DFT results

Calculations on CsCl-type RuSi(110) (Ru/Si-terminated) with an atomic Cl adlayer (0.97 nm² cell) with rev-vdW-DF2 yield an eΦ at an adsorbate coverage of 12.3 per nm² of 5.96 eV and a q_Bader per adsorbate (average, 12.3 nm⁻²) of -0.52 e.
Calculations on about 10 Å of melt-quenched TaN sandwiched between fcc Ir(111) contacts (the lowest in energy of 3 small samples, listed from the bottom up, close-packed rows parallel, the two leads aligned) with PBEsol + Landauer transport (remark: the same calculation in r2SCAN missed its lab check on sharp joins of pure metals; a learned potential made the glass; the film is partly ordered) yield a specific resistance (resistance × area) of 5.73 fΩ m², a mean electron reflection probability of 91.7 % and an area-normalized Landauer conductance of 0.1599 ×10¹⁵ S/m².
Calculations on an m-HfO2 (111) slab in vacuum (P21/c, 5 cation layers) (with 1 × (O added as a peroxide) on each face per 49 Å² cell) with r²SCAN+rVV10 (remark: not checked against measurements) yield a surface stress f along the 7.26 Å cell axis (f > 0 for tension) of 2.38 N/m, a surface stress perpendicular to the 7.26 Å cell edge (tensile positive) of 4.15 N/m and a magnitude of the surface shear stress along the 7.26 Å cell edge of 0.34 N/m.
With r²SCAN+rVV10, we obtain for H2S on the clean rutile TiO2(110) surface (coverage 0.87 per nm², intact) a Bader net charge on the adsorbed molecule or its fragments of 0.10 e and a vacuum level shift upon adsorption of -0.43 eV.
Calculations on SiH3I* ⟶ SiH3* + I* at the Si-terminated (011) facet of IrSi (lattice constants b < a < c) with harmonic transition-state theory on optB88-vdW//rev-vdW-DF2 (remark: the same calculation in rev-vdW-DF2 missed its lab check on barriers; the saddle has no imaginary mode on a rigid slab; it probably has a faster way to split; the saddle is mainly another motion than the bond's breaking) yield a log10 kf(200 °C) in s⁻¹ of 11.7, a log10 kf(300 °C) in s⁻¹ of 11.8, a log10 kf(400 °C) in s⁻¹ of 11.9, a 300 °C reverse rate constant per site at unit coverages, log10(k/s⁻¹) of -0.4 and a base-10 logarithm of the reactive sticking coefficient at 300 °C of 0.0.
With HSE06 on r²SCAN+rVV10 geometries, we obtain for ZrO2 in the tetragonal P42/nmc structure with Ga replacing 6.25% of the cations and F replacing 3.12% of the anions (stress-free, one quasi-random Zr30Ga2O62F2 cell) (remark: the same calculation in r2SCAN+rVV10 missed its lab check) a relative energy with respect to the ferroelectric Pca2_1 phase of 11.4 meV per formula unit.
With LAK, we obtain for one La atom replacing Zr in the TiN(111)/o-Hf0.5Zr0.5O2/TiN(111) structure with 5.6 added O per nm² (2.9 Å from the electrode's outer plane at interface 2, at a site bonded to 6 O, 6.3×10¹³ per cm²) (remark: one site in one model; not checked against measurements) a defect formation energy at the Fermi energy of the electrode relative to double-hcp lanthanum and hcp zirconium of -0.20 eV.
With r²SCAN with HSE06 band edges + a hydrogenic model with r²SCAN's band mass, we obtain for a substitutional yttrium impurity at the zinc site (Y_{Zn}) in zinc-blende ZnSe (remark: the host's gap may be too narrow; this method missed its lab check) an E(+/0) - E_VBM of 2.40 eV and an E_CBM - E(+/0) of 0.02 eV.
Calculations on the reaction Ta(CH3)3Cl2* → Ta(CH3)2Cl2* + CH3* on N-terminated ε-TaN(10-11) with harmonic transition-state theory on r²SCAN+rVV10//rev-vdW-DF2 (remark: the same calculation in rev-vdW-DF2 missed its lab check on barriers; it probably has a faster way to split; further bonds break past the saddle) yield a log10 kf(200 °C) in s⁻¹ of 12.8, a log10 kf(300 °C) in s⁻¹ of 12.8, a log10 kf(400 °C) in s⁻¹ of 12.9, a 300 °C reverse rate constant per site at unit coverages, log10(k/s⁻¹) of 1.7 and a base-10 logarithm of the reactive sticking coefficient at 300 °C of 0.0.
With r²SCAN on r²SCAN+rVV10 geometries, we obtain for a C atom (bonded to 3 H and Ga; one of 3 alike) of intact adsorbed GaMe3 on MgO(100) (clean surface) (coverage 0.71 per nm²) an atoms-in-molecules (AIM) charge on C in the ground state of -0.39 e, a net Bader charge of the core-ionized carbon atom, core-hole charge included of -1.24 e, a core-hole-induced increase in the adsorbate's Bader electron count (overestimates CT) of 0.13 and a full span of initial-state C 1s XPS shifts within the set of like atoms (highest − lowest) of 0.07 eV.
With ωB97M(2)//PBE0-D3(BJ), we obtain for the gas-phase reaction Al(EtCp)(CH3)2 → Al(cyclo[C(CH2CH2)CHCHCHCH])(CH3) + CH4 (remark: the same calculation in ωB97M-V missed its lab check on main-group barriers) an enthalpy of activation at 298 K for a single step of 214.5 kJ/mol.
Calculations on the close-packed B-type step (triangular microfacet) on the (111) surface of cobalt disilicide (fluorite structure, unreconstructed, terrace ending in a whole Si-Co-Si layer, one layer high, from the vicinal (553) surface with terraces 14.1 Å wide, second lowest-energy edge termination in PBEsol at midway chemical potentials, whose least coordinated atom is Si with 4 neighbours, with 1 more Si atom per period than the crystal and its terraces would have) with LDA on rescaled PBEsol geometries (remark: rough, as it depends on the slab's thickness; such dipoles came out smaller than the few measured ones) yield a step dipole moment per repeat unit (positive when it reduces the work function) of -0.030 D.